Calculated properties

Task: estimate the DD-r²SCANH result for Al5GaP5As (Pmm2, no. 25).
Answer: calculated Eg 2.38 eV